Q: What does DD-PBE0 on HSE06 geometries give for C on O's site next to Ti on Hf's site in monoclinic HfO2 (space group P21/c) (charge +1, spin 1/2, on the O site with 3 Hf at a mean 2.08 Å, about C1 symmetry, nucleus: O with 3 Hf at 2.03 to 2.13 Å, 2.82 Å from the atom with the most spin) (remark: this charge is never the stable one)?
A: The isotropic ¹⁷O hyperfine coupling a is -17.1 MHz, the axial ¹⁷O hyperfine coupling b (A∥ = a + 2b) is -4.71 MHz, the quadrupole coupling eQVzz/h of ¹⁷O is 0.85 MHz and the net spin on the atom (in its Voronoi cell) is 0.034 electrons.

Task: estimate the DD-PBE0 on HSE06 geometries result for vanadium (V, which isn't a vacancy) on Al's site in alpha-Al2O3 (space group R-3c) (charge +1, spin 1/2, about C1 symmetry, nucleus: O with 1 V at 1.80 Å and 3 Al at 1.91 to 2.07 Å, 1.8 Å from the atom with the most spin).
Answer: isotropic ¹⁷O hyperfine coupling a 5.95 MHz, axial ¹⁷O hyperfine coupling b (A∥ = a + 2b) 0.91 MHz, quadrupole coupling eQVzz/h of ¹⁷O 1.82 MHz and net spin on the atom (in its Voronoi cell) -0.025 electrons

Task: estimate the PBEsol on HSE06 geometries result for Zn on Y's site in cubic Y2O3 (space group Ia-3) (charge +2, spin 3/2, on the Y site with 6 O at a mean 2.28 Å, about C3 symmetry, nucleus: O with 4 Y at 2.26 to 2.31 Å, 2.82 Å from the atom with the most spin, mean of 3 alike) (remark: a lower, rearranged state exists; the ground state is unsure).
Answer: isotropic ¹⁷O hyperfine coupling a -0.86 MHz, axial ¹⁷O hyperfine coupling b (A∥ = a + 2b) -3.13 MHz, quadrupole coupling eQVzz/h of ¹⁷O -0.75 MHz and net spin on the atom (in its Voronoi cell) 0.062 electrons

Q: What does PBEsol on HSE06 geometries give for vanadium (V, which isn't a vacancy) on In's site in bixbyite In2O3 (space group Ia-3) (charge +1, spin 1/2, on the In site with 6 O at a mean 2.19 Å, about C2 symmetry, nucleus: O with 1 V at 1.92 Å and 3 In at 2.26 to 2.31 Å, 1.92 Å from the atom with the most spin, mean of 2 alike)?
A: The isotropic ¹⁷O hyperfine coupling a is -2.57 MHz, the axial ¹⁷O hyperfine coupling b (A∥ = a + 2b) is -3.90 MHz, the quadrupole coupling eQVzz/h of ¹⁷O is 2.15 MHz and the net spin on the atom (in its Voronoi cell) is 0.012 electrons.

Task: estimate the HSE result for a pair made of an Al substitutional on Ge and an Al substitutional on Ge in rutile GeO2 (space group No. 136) (charge 0, spin 1, about Cs symmetry, nucleus: O with 3 Ge at 1.89 to 1.90 Å, 4.84 Å from the atom with the most spin, mean of 2 alike).
Answer: isotropic ¹⁷O hyperfine coupling a -1.46 MHz, axial ¹⁷O hyperfine coupling b (A∥ = a + 2b) -2.53 MHz, quadrupole coupling eQVzz/h of ¹⁷O 7.71 MHz, field-gradient asymmetry η 0.18, net spin on the atom (in its Voronoi cell) 0.026 electrons and net s spin on the atom (in its PAW sphere) 0.001 electrons

Task: estimate the r2SCAN on HSE06 geometries result for Ga on Mg's site next to Ga on Mg's site in MgO (space group Fm-3m) (charge +1, spin 1/2, about C2v symmetry, nucleus: O with 1 Ga at 2.03 Å and 5 Mg at 2.12 to 2.20 Å, 3.67 Å from the atom with the most spin, mean of 2 alike) (remark: this charge is never the stable one; in a test radical the isotropic part was over 25% off the all-electron value).
Answer: isotropic ¹⁷O hyperfine coupling a -11.2 MHz and axial ¹⁷O hyperfine coupling b (A∥ = a + 2b) -0.34 MHz

Task: estimate the HSE result for a pair made of antisite N on the O sublattice and an Al substitutional on Si in sinoite (N2OSi2) (charge 0, spin 1, about C1 symmetry, nucleus: O with 2 Si at 1.62 to 1.63 Å, 5.16 Å from the atom with the most spin).
Answer: isotropic ¹⁷O hyperfine coupling a -1.23 MHz, axial ¹⁷O hyperfine coupling b (A∥ = a + 2b) -0.25 MHz, quadrupole coupling eQVzz/h of ¹⁷O -5.29 MHz, field-gradient asymmetry η 0.05, net spin on the atom (in its Voronoi cell) 0.002 electrons and net p spin on the atom (in its PAW sphere) 0.002 electrons

Q: What does r2SCAN on HSE06 geometries give for a pair made of an Y substitutional on Hf and a W substitutional on Hf in HfO4Zr (space group No. 7) (polar orthorhombic phase, Hf and Zr in alternate (001) planes, charge 0, spin 1/2, about C1 symmetry, nucleus: O with 1 W at 2.00 Å, 2 Zr at 2.15 to 2.27 Å and 1 Hf at 2.36 Å, 2.0 Å from the atom with the most spin) (remark: in a test radical the isotropic part was over 25% off the all-electron value)?
A: The isotropic ¹⁷O hyperfine coupling a is -1.25 MHz and the axial ¹⁷O hyperfine coupling b (A∥ = a + 2b) is -3.89 MHz.

Task: estimate the HSE result for O on N's site next to Si on B's site in BN (space group F-43m) (charge +1, spin 1/2, about Cs symmetry, nucleus: O with 2 B at 1.51 Å and 1 Si at 1.66 Å, part of the defect, 2.09 Å from the atom with the most spin) (remark: this charge is never the stable one).
Answer: isotropic ¹⁷O hyperfine coupling a -262 MHz, axial ¹⁷O hyperfine coupling b (A∥ = a + 2b) -17.0 MHz, quadrupole coupling eQVzz/h of ¹⁷O 6.11 MHz, field-gradient asymmetry η 0.49, net spin on the atom (in its Voronoi cell) 0.122 electrons and net s spin on the atom (in its PAW sphere) 0.026 electrons

Q: What does PBEsol on HSE06 geometries give for a pair made of a Ta substitutional on Zr and a Cl substitutional on O in baddeleyite (O2Zr) (charge -1, spin 1/2, on the O site with 3 Zr at a mean 2.09 Å, about C1 symmetry, nucleus: O with 3 Zr at 2.08 to 2.27 Å and 1 Ta at 2.16 Å, 2.16 Å from the atom with the most spin) (remark: this charge is never the stable one)?
A: The isotropic ¹⁷O hyperfine coupling a is 1.12 MHz, the axial ¹⁷O hyperfine coupling b (A∥ = a + 2b) is -3.73 MHz, the quadrupole coupling eQVzz/h of ¹⁷O is -1.93 MHz and the net spin on the atom (in its Voronoi cell) is 0.041 electrons.

Q: What does PBEsol on HSE06 geometries give for a pair made of a Zn substitutional on Ga and a Mg substitutional on Ga in monoclinic Ga2O3 (charge -1, spin 1/2, on the Ga site with 4 O at a mean 1.84 Å and the Ga site with 6 O at a mean 2.00 Å, about C1 symmetry, nucleus: O with 3 Ga at 1.86 to 1.99 Å, 2.53 Å from the atom with the most spin)?
A: The isotropic ¹⁷O hyperfine coupling a is -20.3 MHz, the axial ¹⁷O hyperfine coupling b (A∥ = a + 2b) is -26.0 MHz, the quadrupole coupling eQVzz/h of ¹⁷O is 3.04 MHz and the net spin on the atom (in its Voronoi cell) is 0.162 electrons.

Q: What does PBEsol on HSE06 geometries give for a La substitutional on Hf in zircon-type HfO4Si (charge 0, spin 1/2, about C1 symmetry, nucleus: O with 1 Si at 1.64 Å and 2 Hf at 2.12 to 2.27 Å, 2.7 Å from the atom with the most spin) (remark: the defect's images may have set the spin's place)?
A: The isotropic ¹⁷O hyperfine coupling a is -4.43 MHz, the axial ¹⁷O hyperfine coupling b (A∥ = a + 2b) is -2.43 MHz, the quadrupole coupling eQVzz/h of ¹⁷O is 3.06 MHz and the net spin on the atom (in its Voronoi cell) is 0.014 electrons.